Computed values

CH2CCH2 adsorbed on Si-terminated NiSi2(111) with 2.6 × 10¹⁴ atoms/cm² of predeposited Si, slab cell with a surface area of 1.15 nm² by rev-vdW-DF2 (remark: the surface itself rearranges) -> shortest C-Si distance (adsorbate C, surface Si) 1.89 Å, length of the longest C-H bond within the adsorbed species 1.11 Å, length of the longest C-C bond within the adsorbed species 1.50 Å
CH2* on CoSi2(111) (Si-terminated) with 5.4 N per nm² pre-adsorbed, slab cell with a surface area of 1.12 nm² by rev-vdW-DF2 (remark: the surface itself rearranges; the layer rearranges into a lower form than its reference; may include a further rebuilding of the surface; the layer is metastable) -> shortest C-Si distance (adsorbate C, surface Si) 1.82 Å, shortest C-Co distance (adsorbate C, surface Co) 2.12 Å, length of the longest C-H bond within the adsorbed species 1.10 Å